Computed values

When hcp Zn (space group P63/mmc) (-1% uniaxial strain along [0001]) is calculated with PBEsol, the lowest zone-center optical phonon frequency (negative if imaginary) is 79.56 1/cm.